DFT-r2SCAN run on HfNbSnC (space group P3̄m1) finished: ΔEf = -0.66 eV atom⁻¹
r2SCAN+rVV10 run on Rb₂SrI₃Br (space group Immm) finished: ΔEf = -1.85 eV atom⁻¹